With transition-state theory on ωB97M-V//r²SCAN+rVV10, we obtain for the reaction [C8H18O3P]* + Ru(tmm)(CO)3 → [C8H18O3P]Ru(tmm)(CO)2* + CO (Ru(tmm)(CO)3 = tricarbonyl(trimethylenemethane)ruthenium) at a full inhibitor layer of octylphosphonic acid (bound by OctPO3H2 + NH2* → PC8H18O3* + NH3; 4.3 per nm²), less one molecule per cell, on a-Si₃N₄ surface bearing 4.3 NH₂ groups and 4.3 NH groups per nm² (1.16 nm² cell, gas at 10 Pa) (remark: not checked against measurements; a lower path may exist; a structure isn't fully relaxed; energies may be too low, as the slab itself rearranged; from a constrained structure, not a true saddle; its edge-sharing tetrahedra may be unusually reactive; one patch of a glass that a learned potential made; the final products' energy is unknown; the reference layer relaxed to a lower form; the slab has a lower form; with estimated vibrations) a log10(r_net / s⁻¹) per site at 150 °C, competing reactions neglected of -50.5, a log10(r_net / s⁻¹) per site at 250 °C, competing reactions neglected of -40.9 and a log10(r_net / s⁻¹) per site at 350 °C, competing reactions neglected of -34.3.
With transition-state theory on rev-vdW-DF2//r²SCAN+rVV10, we obtain for the reaction Ru(EtCp)2 → Ru(EtCp)* + EtCp* (Ru(EtCp)2 = bis(ethylcyclopentadienyl)ruthenium) on clean (100) surface of copper (1.01 nm² cell, gas at 10 Pa) (remark: this method missed its lab check on sticking probabilities; crowded by its periodic images; with estimated vibrations) a log10(r_net / s⁻¹) per site at 150 °C, competing reactions neglected of -12.1, a log10(r_net / s⁻¹) per site at 250 °C, competing reactions neglected of -10.0, a log10(r_net / s⁻¹) per site at 350 °C, competing reactions neglected of -8.4 and a log10(r_net / s⁻¹) per site at 450 °C, competing reactions neglected of -7.3.
With transition-state theory on ωB97M-V//r²SCAN+rVV10, we obtain for the reaction O-H* + Hf(MeCp)2Me(OMe) → O-Hf(MeCp)2Me* + MeOH (Hf(MeCp)2Me(OMe) = methoxo(methyl)bis(methylcyclopentadienyl)hafnium) at a full inhibitor layer of ethanol (bound by EtOH + OH* → C2H5O* + H2O; 5.9 per nm²) on non-crystalline HfO₂ with 6.7 surface OH groups per square nanometer (1.19 nm² cell, gas at 10 Pa) (remark: not checked against measurements; a surface atom is drawn up, over an unknown barrier; an unconfirmed saddle; one patch of a glass that a learned potential made; the separated products may be too high; with estimated vibrations) a log10(r_net / s⁻¹) per site at 150 °C, competing reactions neglected of -28.5, a log10(r_net / s⁻¹) per site at 250 °C, competing reactions neglected of -23.8 and a log10(r_net / s⁻¹) per site at 350 °C, competing reactions neglected of -20.7.
With transition-state theory on optB88-vdW//r²SCAN+rVV10, we obtain for the reaction O-H* + Ru(acac)2(CO)2 → O-Ru(acac)(CO)2* + Hacac (Ru(acac)2(CO)2 = bis(acetylacetonato)dicarbonylruthenium) at a full inhibitor layer of acetic acid (bound by AcOH + OH* → C2H3O2* + H2O; 0.7 per nm²) on methylated amorphous SiO2 (a model of SiOCH), with 2.8 Si-CH3 and 1.4 OH per nm² (1.45 nm² cell, gas at 10 Pa) (remark: not checked against measurements; crowded by its periodic images; from a constrained structure, not a true saddle; one patch of a glass that a learned potential made; the slab may have a lower form; the top may be a constrained point on the way into the layer; with estimated vibrations) a log10(r_net / s⁻¹) per site at 150 °C, competing reactions neglected of -13.1, a log10(r_net / s⁻¹) per site at 250 °C, competing reactions neglected of -11.0 and a log10(r_net / s⁻¹) per site at 350 °C, competing reactions neglected of -9.7.
With transition-state theory on rev-vdW-DF2//r²SCAN+rVV10, we obtain for the reaction O-H* + Ru(tmm)(CO)3 → O-Ru(CO)3(tmm·H)* (Ru(tmm)(CO)3 = tricarbonyl(trimethylenemethane)ruthenium) at a full inhibitor layer of (dimethylamino)trimethylsilane (bound by SiMe3(NMe2) + H* → SiC3H9* + C2H7N; 2.8 per nm²), less one molecule per cell, on (0001) surface of wurtzite CoO bearing 5.7 bridging OH groups per square nanometre, representing cobalt native oxide (1.40 nm² cell, gas at 10 Pa) (remark: not checked against measurements; the product can fall back, so it assumes a further step that takes 1 s; this method nearly closes the oxide's gap; with estimated vibrations) a log10(r_net / s⁻¹) per site at 150 °C, competing reactions neglected of -13.0, a log10(r_net / s⁻¹) per site at 250 °C, competing reactions neglected of -11.7 and a log10(r_net / s⁻¹) per site at 350 °C, competing reactions neglected of -12.0.
With transition-state theory on r²SCAN+rVV10, we obtain for the reaction MoCp2H2 → MoH(C5H5)2* + H* (MoCp2H2 = bis(cyclopentadienyl)dihydridomolybdenum) at a full inhibitor layer of bis(dimethylamino)dimethylsilane (bound by SiMe2(NMe2)2 → SiC4H12N* + C2H6N*; 1.3 per nm²) on bare W(110) (1.48 nm² cell, gas at 10 Pa) (remark: not checked against measurements; assumes that the H is carried off; from a constrained structure, not a true saddle; the inhibitors move aside, over an unknown barrier; the top may be a constrained point on the way into the layer; with estimated vibrations) a log10(r_net / s⁻¹) per site at 150 °C, competing reactions neglected of -15.4, a log10(r_net / s⁻¹) per site at 250 °C, competing reactions neglected of -12.6 and a log10(r_net / s⁻¹) per site at 350 °C, competing reactions neglected of -10.6.
With transition-state theory on optB88-vdW//r²SCAN+rVV10, we obtain for the reaction N-H* + Ru(dmbd)(CO)3 → N-Ru(CO)3(dmbd·H)* (Ru(dmbd)(CO)3 = tricarbonyl(2,3-dimethylbutadiene)ruthenium) on TiN(111) fully covered by NH groups sitting where the next N atoms would be (0.93 nm² cell, gas at 10 Pa) (remark: r2SCAN+rVV10 missed its lab check on sticking probabilities; a structure isn't fully relaxed; crowded by its periodic images; the path was followed in a higher electronic state; the product can fall back, so it assumes a further step that takes 1 s; with estimated vibrations) a log10(r_net / s⁻¹) per site at 150 °C, competing reactions neglected of -18.6, a log10(r_net / s⁻¹) per site at 250 °C, competing reactions neglected of -17.5, a log10(r_net / s⁻¹) per site at 350 °C, competing reactions neglected of -16.7 and a log10(r_net / s⁻¹) per site at 450 °C, competing reactions neglected of -16.2.
Calculations on the reaction Si-H* + Hf(MeCp)2Me(OMe) → Si-Hf(MeCp)2(OMe)* + CH4 (Hf(MeCp)2Me(OMe) = methoxo(methyl)bis(methylcyclopentadienyl)hafnium) on Si(110) at 1 ML H coverage (one H on every top-layer Si) (1.25 nm² cell, gas at 10 Pa) with transition-state theory on HSE06-D3(BJ)//r²SCAN+rVV10 (remark: r2SCAN+rVV10 missed its lab check on sticking probabilities) yield a log10(r_net / s⁻¹) per site at 150 °C, competing reactions neglected of -11.6, a log10(r_net / s⁻¹) per site at 250 °C, competing reactions neglected of -9.9, a log10(r_net / s⁻¹) per site at 350 °C, competing reactions neglected of -8.7 and a log10(r_net / s⁻¹) per site at 450 °C, competing reactions neglected of -7.8.
With transition-state theory on rev-vdW-DF2//r²SCAN+rVV10, we obtain for the reaction Ru(EtCp)2 → C14H17Ru* + H* (by C-H scission; Ru(EtCp)2 = bis(ethylcyclopentadienyl)ruthenium) at a full inhibitor layer of (dimethylamino)trimethylsilane (bound by SiMe3(NMe2) + H* → SiC3H9* + C2H7N; 2.7 per nm²), less one molecule per cell, on amorphous MoO3 with 4.1 OH per nm² (a model of molybdenum's native oxide) (1.46 nm² cell, gas at 10 Pa) (remark: not checked against measurements; a lower path may exist; a surface atom is drawn up, over an unknown barrier; from a constrained structure, not a true saddle; one patch of a glass that a learned potential made; the product can fall back, so it assumes a further step that takes 1 s; with estimated vibrations) a log10(r_net / s⁻¹) per site at 150 °C, competing reactions neglected of -14.6, a log10(r_net / s⁻¹) per site at 250 °C, competing reactions neglected of -14.4 and a log10(r_net / s⁻¹) per site at 350 °C, competing reactions neglected of -14.3.
With transition-state theory on rev-vdW-DF2//r²SCAN+rVV10, we obtain for the reaction Ru(C6H6)* + H2 → RuH(C6H6·H)* on hydroxylated monoclinic ZrO2(-111), with 4.5 bridging OH per nm², carrying the product of Ru(C6H6)(chd) → Ru(C6H6)* + chd (1.33 nm² cell, gas at 10 Pa) (remark: not checked against measurements; a lower path may exist; the path runs on past a lower product; the product can fall back, so it assumes a further step that takes 1 s; with estimated vibrations) a log10(r_net / s⁻¹) per site at 150 °C, competing reactions neglected of -12.1, a log10(r_net / s⁻¹) per site at 250 °C, competing reactions neglected of -11.9, a log10(r_net / s⁻¹) per site at 350 °C, competing reactions neglected of -11.8 and a log10(r_net / s⁻¹) per site at 450 °C, competing reactions neglected of -11.8.
With transition-state theory on HSE06-D3(BJ)//r²SCAN+rVV10, we obtain for the reaction Ge-H* + MoO2Cl2 → Ge-(MoO2Cl2·H)* on Si0.5Ge0.5(100)-(2×1), with one H on each dimer atom (1.22 nm² cell, gas at 10 Pa) (remark: r2SCAN+rVV10 missed its lab check on sticking probabilities; one random arrangement of the alloy; the product can fall back, so it assumes a further step that takes 1 s; with estimated vibrations) a log10(r_net / s⁻¹) per site at 150 °C, competing reactions neglected of -9.2, a log10(r_net / s⁻¹) per site at 250 °C, competing reactions neglected of -10.1, a log10(r_net / s⁻¹) per site at 350 °C, competing reactions neglected of -10.6 and a log10(r_net / s⁻¹) per site at 450 °C, competing reactions neglected of -11.0.
With transition-state theory on rev-vdW-DF2//r²SCAN+rVV10, we obtain for the reaction Hf(MeCp)2Me(OMe) → Hf(MeCp)2(OMe)* + Me* (Hf(MeCp)2Me(OMe) = methoxo(methyl)bis(methylcyclopentadienyl)hafnium) on clean (111) surface of platinum (1.07 nm² cell, gas at 10 Pa) (remark: this method missed its lab check on sticking probabilities; a higher saddle may lie on the way; an approximate top, which may be no true saddle; its electronic state is in doubt; the saddle may be that of another motion; with estimated vibrations) a log10(r_net / s⁻¹) per site at 150 °C, competing reactions neglected of 4.1, a log10(r_net / s⁻¹) per site at 250 °C, competing reactions neglected of 4.1, a log10(r_net / s⁻¹) per site at 350 °C, competing reactions neglected of 4.0 and a log10(r_net / s⁻¹) per site at 450 °C, competing reactions neglected of 4.0.
Calculations on the reaction [C2H5O]* + Hf(NMe2)4 → NMe2* + [C2H5O]Hf(NMe2)3 (Hf(NMe2)4 = tetrakis(dimethylamido)hafnium) at a full inhibitor layer of ethanol (bound by EtOH → C2H5O* + ½ H2; 7.8 per nm²) on distorted cubic TaN(100), bare (1.54 nm² cell, gas at 10 Pa) with transition-state theory on optB88-vdW//r²SCAN+rVV10 (remark: not checked against measurements; a structure isn't fully relaxed; a surface atom is drawn up, over an unknown barrier; from a constrained structure, not a true saddle; its electronic state is in doubt; the final products' energy is unknown; the ideal slab's distortion is peculiar to this cell; with estimated vibrations) yield a log10(r_net / s⁻¹) per site at 150 °C, competing reactions neglected of -50.1, a log10(r_net / s⁻¹) per site at 250 °C, competing reactions neglected of -42.2 and a log10(r_net / s⁻¹) per site at 350 °C, competing reactions neglected of -36.8.
With transition-state theory on rev-vdW-DF2//r²SCAN+rVV10, we obtain for the reaction Hf(NMe2)4 → C8H23HfN4* + H* (by C-H scission; Hf(NMe2)4 = tetrakis(dimethylamido)hafnium) at a full inhibitor layer of 3-hexyne (bound by hexyne → C6H9* + H*; 2.6 per nm²) on bare TiSi₂ (C54) (001) (1.57 nm² cell, gas at 10 Pa) (remark: not checked against measurements; a product has no bond to the surface, and might desorb; assumes that the H is carried off; the slab has a lower form; with estimated vibrations) a log10(r_net / s⁻¹) per site at 150 °C, competing reactions neglected of -19.1, a log10(r_net / s⁻¹) per site at 250 °C, competing reactions neglected of -16.9 and a log10(r_net / s⁻¹) per site at 350 °C, competing reactions neglected of -15.3.
With transition-state theory on r²SCAN+rVV10, we obtain for the reaction MoCl5 → MoCl4* + Cl* at a full inhibitor layer of (dimethylamino)trimethylsilane (bound by SiMe3(NMe2) → SiC5H14N* + H*; 2.7 per nm²), less one molecule per cell, on CoSi₂(111) terminating in a Si-Co-Si sandwich layer, without adsorbates (1.10 nm² cell, gas at 10 Pa) (remark: not checked against measurements; from a constrained structure, not a true saddle; the adsorbed precursor is ionized, so this holds only at about one per cell; the product can fall back, so it assumes a further step that takes 1 s; with estimated vibrations) a log10(r_net / s⁻¹) per site at 250 °C, competing reactions neglected of 4.1, a log10(r_net / s⁻¹) per site at 400 °C, competing reactions neglected of 4.1 and a log10(r_net / s⁻¹) per site at 550 °C, competing reactions neglected of 3.1.
Calculations on the reaction Si(OH)(OtBu)3 → Si(OH)(OtBu)2* + OtBu* (Si(OH)(OtBu)3 = tris(tert-butoxy)(hydroxy)silane) at a full inhibitor layer of butanethiol (bound by BuSH → C4H9S* + ½ H2; 5.7 per nm²), less one molecule per cell, on clean (0001) surface of ruthenium (1.57 nm² cell, gas at 10 Pa) with transition-state theory on optB88-vdW//r²SCAN+rVV10 (remark: not checked against measurements; from a constrained structure, not a true saddle; the final products' energy is unknown; with estimated vibrations) yield a log10(r_net / s⁻¹) per site at 150 °C, competing reactions neglected of -75.8, a log10(r_net / s⁻¹) per site at 250 °C, competing reactions neglected of -62.1 and a log10(r_net / s⁻¹) per site at 350 °C, competing reactions neglected of -52.8.
Calculations on the reaction Mo(PhEt)2 → Mo(PhEt)* + PhEt (Mo(PhEt)2 = bis(ethylbenzene)molybdenum) on amorphous Si2N2O with 1.7 NH2, 3.4 OH and 3.4 NH per nm² (1.18 nm² cell, gas at 10 Pa) with transition-state theory on rev-vdW-DF2//r²SCAN+rVV10 (remark: this method missed its lab check on sticking probabilities; a lower path may exist; a spin crossing wasn't calculated; a structure isn't fully relaxed; crowded by its periodic images; its edge-sharing tetrahedra may be unusually reactive; its electronic state is in doubt; one patch of a glass that a learned potential made; the adsorbed product is no minimum; the products lie above the transition state; the saddle may be that of another motion; the slab has a lower form; with estimated vibrations) yield a log10(r_net / s⁻¹) per site at 150 °C, competing reactions neglected of -28.0, a log10(r_net / s⁻¹) per site at 250 °C, competing reactions neglected of -23.0, a log10(r_net / s⁻¹) per site at 350 °C, competing reactions neglected of -19.7 and a log10(r_net / s⁻¹) per site at 450 °C, competing reactions neglected of -17.2.
Calculations on the reaction AlMe2(OiPr) → C5H12AlO* + H* (by C-H scission; AlMe2(OiPr) = isopropoxodimethylaluminium) on disordered RuO2 layer on Ru(0001), with 3.8 OH per nm² (a model of ruthenium's native oxide) (1.57 nm² cell, gas at 10 Pa) with transition-state theory on rev-vdW-DF2//r²SCAN+rVV10 (remark: this method missed its lab check on sticking probabilities; a by-product's leaving isn't counted; a lower, reacted state exists; a structure isn't fully relaxed; its electronic state is in doubt; one patch of a glass that a learned potential made; other bonds change too; the adsorbed molecule has a nearly broken bond; the product can fall back, so it assumes a further step that takes 1 s; the reference surface relaxed to a lower form; with estimated vibrations) yield a log10(r_net / s⁻¹) per site at 150 °C, competing reactions neglected of -11.0, a log10(r_net / s⁻¹) per site at 250 °C, competing reactions neglected of -6.4, a log10(r_net / s⁻¹) per site at 350 °C, competing reactions neglected of -4.0 and a log10(r_net / s⁻¹) per site at 450 °C, competing reactions neglected of -3.4.
Calculations on the reaction MoO2(acac)* + H2 → MoHO(OH)(acac)* on amorphous Ta₂O₅ with 4.7 OH per nm² after the reaction O-H* + MoO₂(acac)2 → O-MoO₂(acac)* + Hacac (1.27 nm² cell, gas at 10 Pa) with transition-state theory on r²SCAN+rVV10 (remark: not checked against measurements; one patch of a glass that a learned potential made; the precursor's own reaction is doubtful; the product can fall back, so it assumes a further step that takes 1 s; the reference surface relaxed to a lower form; the slab has a lower form; with estimated vibrations) yield a log10(r_net / s⁻¹) per site at 150 °C, competing reactions neglected of -20.6, a log10(r_net / s⁻¹) per site at 250 °C, competing reactions neglected of -18.8, a log10(r_net / s⁻¹) per site at 350 °C, competing reactions neglected of -17.6 and a log10(r_net / s⁻¹) per site at 450 °C, competing reactions neglected of -16.7.
Calculations on the reaction [C4H9S]* + CoCp2 → C5H5* + [C4H9S]Co(C5H5) (CoCp2 = bis(cyclopentadienyl)cobalt) at a full inhibitor layer of butanethiol (bound by BuSH → C4H9S* + ½ H2; 6.1 per nm²) on clean (0001) surface of cobalt (1.47 nm² cell, gas at 10 Pa) with transition-state theory on optB88-vdW//r²SCAN+rVV10 (remark: not checked against measurements; a structure isn't fully relaxed; an inhibitor lifts off the surface, over an unknown barrier; from a constrained structure, not a true saddle; its electronic state is in doubt; the final products' energy is unknown; with estimated vibrations) yield a log10(r_net / s⁻¹) per site at 150 °C, competing reactions neglected of -52.7, a log10(r_net / s⁻¹) per site at 250 °C, competing reactions neglected of -42.8 and a log10(r_net / s⁻¹) per site at 350 °C, competing reactions neglected of -36.2.
With transition-state theory on rev-vdW-DF2//r²SCAN+rVV10, we obtain for the reaction MoCl5 → MoCl4* + Cl* at a full inhibitor layer of octylphosphonic acid (bound by OctPO3H2 → OctPO3H2*; 4.5 per nm²), less one molecule per cell, on amorphous Al2O3 with 7.2 OH per nm² (1.11 nm² cell, gas at 10 Pa) (remark: not checked against measurements; a product has no bond to the surface, and might desorb; a surface atom is drawn up, over an unknown barrier; an unconfirmed saddle; one patch of a glass that a learned potential made; the reference layer relaxed to a lower form; the slab has a lower form; with estimated vibrations) a log10(r_net / s⁻¹) per site at 250 °C, competing reactions neglected of -13.6, a log10(r_net / s⁻¹) per site at 400 °C, competing reactions neglected of -11.1 and a log10(r_net / s⁻¹) per site at 550 °C, competing reactions neglected of -9.7.
With transition-state theory on rev-vdW-DF2//r²SCAN+rVV10, we obtain for the reaction Ru(tmm)(CO)3 → RuC6H6O2* + CO* (Ru(tmm)(CO)3 = tricarbonyl(trimethylenemethane)ruthenium) at a full inhibitor layer of butanethiol (bound by BuSH → C4H9S* + ½ H2; 5.0 per nm²) on O-precovered Mo(110) (θ = 0.5 ML, threefold hollows, 2×1 structure) (1.82 nm² cell, gas at 10 Pa) (remark: not checked against measurements; a structure isn't fully relaxed; from a constrained structure, not a true saddle; the final products' energy is unknown; with estimated vibrations) a log10(r_net / s⁻¹) per site at 150 °C, competing reactions neglected of -44.3, a log10(r_net / s⁻¹) per site at 250 °C, competing reactions neglected of -36.1 and a log10(r_net / s⁻¹) per site at 350 °C, competing reactions neglected of -30.4.
With transition-state theory on r²SCAN+rVV10, we obtain for the reaction Ru(C5H5)(CO)2* + H2 → RuH(C5H5)(CO)2* + H* (with that H on an atom that held the fragment, and then RuC7H6O2 leaves to the gas) on amorphous WO3 with 4.1 OH per nm² (a model of tungsten's native oxide), carrying the product of O-H* + RuCpEt(CO)2 → O-Ru(C5H5)(CO)2* + C2H6 (1.46 nm² cell, gas at 10 Pa) (remark: not checked against measurements; an upper limit; one patch of a glass that a learned potential made; the precursor's own reaction is doubtful) a log10(r_net / s⁻¹) per site at 150 °C, competing reactions neglected of -9.6, a log10(r_net / s⁻¹) per site at 250 °C, competing reactions neglected of -7.0, a log10(r_net / s⁻¹) per site at 350 °C, competing reactions neglected of -5.3 and a log10(r_net / s⁻¹) per site at 450 °C, competing reactions neglected of -4.0.
Calculations on the reaction HfCp(NMe2)3 → Hf(NMe2)3* + C5H5* (HfCp(NMe2)3 = (cyclopentadienyl)tris(dimethylamido)hafnium) on bare TiC(100) (1.21 nm² cell, gas at 10 Pa) with transition-state theory on rev-vdW-DF2//r²SCAN+rVV10 (remark: this method missed its lab check on sticking probabilities; a higher saddle may lie on the way; a structure isn't fully relaxed; the product can fall back, so it assumes a further step that takes 1 s; the saddle covers only part of the step; with estimated vibrations) yield a log10(r_net / s⁻¹) per site at 150 °C, competing reactions neglected of -11.8, a log10(r_net / s⁻¹) per site at 250 °C, competing reactions neglected of -13.4, a log10(r_net / s⁻¹) per site at 350 °C, competing reactions neglected of -14.4 and a log10(r_net / s⁻¹) per site at 450 °C, competing reactions neglected of -15.1.